A complex of the Cr interstitial and substitutional C in Si (net spin 5 μB at charge +1 and 4 μB at charge 0, in a metastable form at charge 0) was studied in r²SCAN (remark: the pair isn't bound at some charges; this method missed its lab check), where its trap level Et − Ev (+/0) equals 0.58 eV and its trap depth Ec − Et (+/0) equals 0.19 eV. Within PBEsol on HSE06 geometries, Ga on Hf's site next to interstitial H in HfZrO4 [Pc] (polar orthorhombic phase, Hf and Zr in alternate (001) planes, charge +1, spin 1/2, about C1 symmetry) (remark: a lower, rearranged state exists) is found to have a total spin population on the Ga atoms of 0.00 electrons, a total spin population on the H atoms of 0.00 electrons, a total spin population on the Hf atoms of -0.01 electrons, a total spin population on the O atoms of 1.02 electrons and a total spin population on the Zr atoms of -0.01 electrons. Dissolved Au in WC [P-6m2] (rich limits set by the pure elements or spontaneous vacancies, ignoring other compounds) was studied in RPBE on r²SCAN geometries (remark: the same calculation in r2SCAN missed its lab check; this route is in doubt), where its W-rich equilibrium activation enthalpy of diffusion via V_C, with its most stable site as the zero of energy equals 8.77 eV and its C-rich equilibrium activation enthalpy of diffusion via V_C, with its most stable site as the zero of energy equals 9.98 eV. Within LAK on r²SCAN geometries, an In atom (bonded to 5 O at 2.07 to 2.17 Å) in amorphous indium gallium oxide with an atomic In:Ga ratio of 1:1 (defect-free, quenched sample 6) (remark: such values missed their lab check, which had only other elements; a learned potential made the glass) is found to have a ¹¹⁵In quadrupolar coupling constant C_Q of 229 MHz. Al-site Ni in RhAl [Pm-3m] was studied in r²SCAN, where its q_Bader(Ni) equals 0.11 e, its μ(Ni) equals 0.72 μB, its V_rel equals -2.1 Å³, its nearest Ni–Rh separation equals 2.60 Å and its nearest Ni–Al separation equals 2.93 Å. An F atom (bonded to Mo; F-Mo 1.85 Å; one of 3 alike) of intact adsorbed MoF6 on hydroxylated m-HfO2(001) slab with 7.6 bridge-bonded OH per nm² of surface (coverage 0.95 per nm²) was studied in r²SCAN ΔSCF on r²SCAN+rVV10 geometries (remark: its lab check passed, but had no case like this; at best metastable, as a reacted form is lower; less sure, as electrons probably drifted into a level that the hole pulls down), where its F 1s binding energy (referenced to the vacuum level of the adsorbate-free surface, calibrated to one measured line) equals 689.57 eV. Within r²SCAN, an O atom (bonded to 3 Ga; 2.91 Å from the defect) at an O vacancy (charge +2; the missing O was bonded to 3 Ga; nearest metals Ga at 1.8 Å, Ga at 2.1 Å, Ga at 2.4 Å, Ga at 2.8 Å and Ga at 3.3 Å) in Ga2O3 in the amorphous phase (remark: such values missed their lab check; a learned potential made the glass; the structure isn't a minimum in HSE06; includes a lasting rearrangement of the glass) is found to have an electric quadrupole coupling constant C_Q of the O-17 nucleus of 5.35 MHz and an EFG asymmetry parameter η of 0.30. Within binary-encounter-Bethe (BEB) theory on G0W0 levels//ωB97X-D3(BJ), gaseous GeHI (name: iodogermylene) (remark: this method missed its lab check) is found to have a peak electron-impact TICS of 10.4 Å². RhSi [P213] (B20 structure, in tension along [110], other stresses relaxed) was studied in r²SCAN, where its bond length d of the most stretched Rh–Rh pair at a tensile strain of 10.8% equals 3.202 Å, its bond length d of the most stretched Rh–Rh pair at a tensile strain of 11.1% equals 3.226 Å, its bond length d of the most stretched Rh–Rh pair at a tensile strain of 11.5% equals 3.160 Å, its bond length d of the most stretched Rh–Rh pair at a tensile strain of 12.5% equals 3.278 Å, its bond length d of the most stretched Rh–Rh pair at a tensile strain of 12.8% equals 3.339 Å and its bond length d of the most stretched Rh–Rh pair at a tensile strain of 13.1% equals 3.368 Å. Within ωB97M-V/SMD//B3LYP-D4 with no outer waters, the aqueous conversion of [Hf(H2PO4)2(H2O)6]²⁺ (dodecahedral, singlet, ligand bound by 2 phosphoryl O, protonated at phosphoryl O ×4) to [Hf(H2PO4)2(H2O)5]²⁺ (square antiprismatic, singlet, ligand bound by 3 phosphoryl O, protonated at phosphoryl O ×4) (balanced by liquid water; ligand, in any protonation state: phosphate) (remark: not checked against measurements) is found to have a standard Gibbs free energy change at 25 °C of 2.5 kJ/mol. phosphorus occupying one selenium site in a single layer of 2H-WSe2 in vacuum with both in-plane lattice constants reduced by 2% was studied in HSE06, where its favoured charge state q for EF in the middle of the gap equals -1 e, its most positive thermodynamically stable charge equals 0.00 e and its most negative stable charge state equals -1 e. The etch step (*O)2SiF2 + HF(g) + H2O(g) → (*O)SiF3 + *OH + H2O(g) (HF breaking the Si-O back bond, with H2O as the proton's relay; once the site has reacted with 1 HF) on amorphous SiO2 with 1.4 free OH per nm² (at the Si that starts bonded to F at 1.58, F at 1.58, O at 1.59 and O at 1.60 Å, whose 1.60 Å bond breaks, 1.45 nm² cell) was studied in r²SCAN+rVV10 (remark: one patch of a glass that a learned potential made; one site of one small amorphous model; the surface is metastable, as it has a lower form), where its product Si-F bond length (new bond) equals 1.57 Å and its product O-H bond length (new bond) equals 0.96 Å. Within r²SCAN, a C dangling bond (backed by three Si, a C adatom over a second-layer C) with added OH near the interface of SiO2 on the polar faces of 4H-SiC (0.4 Å into the amorphous SiO2 from interface 1, the Si face, (0001), of 4H-SiC against SiO2) (remark: one site in one model; the site was built around H, so may be tight; a lower structure may be missing; the defect moves or rebonds away from this site; its depth differs with its charge; not checked against measurements) is found to have a dissociation energy into the defect plus a free OH radical (positive if bound), charge +1 conserved of 2.46 eV and a binding energy (positive if bound) relative to a free OH radical (Fermi level at the VBM of 4H-SiC) of 2.94 eV. the reaction Ru(chd)(CO)3* → Ru(chd)(CO)2* + CO* on Al-terminated RuAl(100) precovered with 1.9 CH3CH(CH2)CH3 per nm² (1.61 nm² cell, chd: 1,3-cyclohexadiene) was studied in harmonic transition-state theory on r²SCAN+rVV10//rev-vdW-DF2 (remark: the same calculation in rev-vdW-DF2 missed its lab check on clean surfaces' barriers; DFT didn't follow the whole path; may be too fast, as any rise to the separated fragments isn't counted), where its log10 of the forward rate coefficient in s⁻¹ at 200 °C equals 8.9, its log10 of the forward rate coefficient in s⁻¹ at 300 °C equals 9.5 and its log10 of the forward rate coefficient in s⁻¹ at 400 °C equals 9.9. Within r²SCAN, an O atom (bonded to 4 In; 3.17 Å from the defect) at interstitial H (charge -1; as H on metal; nearest metals In at 1.9 Å, In at 2.7 Å, In at 2.9 Å, In at 3.1 Å and In at 3.2 Å) in amorphous In2O3 (remark: not checked against measurements; a learned potential made the glass; usually not the lowest form at this charge; without the cell's charged background, about 0.2 eV higher per unit of positive charge; with the core hole its sign may differ) is found to have an initial-state ΔBE(O 1s) vs. the O mean in the defect-free film of -0.08 eV and a ΔEB(O 1s, initial state) with respect to the same site in the defect-free cell of 0.04 eV. Within LAK on r²SCAN geometries, a Ga atom (bonded to 4 O; 3.59 Å from the defect) (the higher in coupling of 2 such) at an O vacancy holding one H (charge +1; as H on metal; the missing O was bonded to 3 Ga; nearest metals Ga at 1.9 Å, Ga at 2.1 Å, Ga at 2.4 Å, Ga at 3.4 Å and Ga at 3.6 Å) in amorphous indium gallium oxide with an atomic In:Ga ratio of 1:5 (remark: such values missed their lab check; a learned potential made the glass; includes a lasting rearrangement of the glass) is found to have a quadrupole interaction constant C_Q of the ⁷¹Ga nucleus of 24.0 MHz.